First-principles data

According to rev-vdW-DF2 on r²SCAN+rVV10 geometries, the reaction Si-Si + HF → Si-F + H-Si of one molecule with one Si-Si bond in amorphous SiOₓ with x = 1.75 (modelled as Si40O70) (lowest found in a search over such bonds) (remark: barely checked against measurements; the glass is a bond-switching model; probably about 0.2 eV too low, to judge by coupled cluster on molecules; a higher saddle may lie on the way) has a transition-state energy relative to the gas-phase molecule and pristine glass of 1.10 eV. According to PBE0-D3(BJ) on r²SCAN+rVV10 geometries, the reaction Si-O + H2O → Si-OH + H-O of one molecule with one Si-O bond in densified amorphous SiO2 (at one 1.64 Å bond picked for a low product, with the attacked Si bonded to 4 O, and the leaving O to 2 Si at an angle of 123° to the bond) (remark: barely checked against measurements; the glass is a bond-switching model; probably about 0.2 eV too low, to judge by coupled cluster on molecules) has a transition-state energy relative to the gas-phase molecule and pristine glass of 0.96 eV and an E_act with respect to the molecule's most favorable state next to the bond of 0.94 eV. At the ωB97M-V//r²SCAN+rVV10 level, the reaction O-[C4H12NSi]* + HfCp(OMe)3 → O-Hf(C5H5)(OMe)2* + [C4H12NSi]OMe (HfCp(OMe)3 = (cyclopentadienyl)trimethoxohafnium) at a full inhibitor layer of bis(dimethylamino)dimethylsilane (bound by SiMe2(NMe2)2 + H* → SiC4H12N* + C2H7N; 1.7 per nm²), less one molecule per cell, on amorphous HfO2 with 6.7 OH per 100 Å² of surface (in-plane cell area 1.19 nm²) (remark: not checked against measurements; one patch of a glass that a learned potential made) shows an ETS relative to the separated reactants of -0.36 eV, an ETS − EIS, with the adsorbed state as initial state (IS) of 1.87 eV, a reaction energy from the separated reactants to the adsorbed products of -0.56 eV and a reaction energy between isolated reactants and isolated products of 0.57 eV. According to rev-vdW-DF2//r²SCAN+rVV10, the reaction RuCp2 → C10H9Ru* + H* (by C-H scission, with the H going to the surface's N; RuCp2 = bis(cyclopentadienyl)ruthenium) at a full inhibitor layer of ethanol (bound by EtOH → C2H5O* + ½ H2; 6.7 per nm²) on bare TiN(100) (1.78 nm² cell) (remark: not checked against measurements; from a constrained structure, not a true saddle) has an ETS relative to the separated reactants of 4.02 eV, an ETS − EIS, with the adsorbed state as initial state (IS) of 4.43 eV and a shift of the transition-state energy by the inhibitor, inhibited less uninhibited surface, each at its best site of 3.60 eV.